Computed values

* Au3CuAg2 in C2/m, +3% uniaxial strain along [010], other dimensions held: DFT (PBEsol) density of states within about 0.2 eV of the Fermi level 0.274 states/eV per atom, energy relative to the unstrained cell 7.480 meV/atom, uniaxial stress, positive in tension 4.793 GPa
* cubic ScPdZnSn intermetallic in F-43m, cubic: DFT (PBEsol) (remark: without LO-TO splitting) highest zone-center phonon 206 cm-1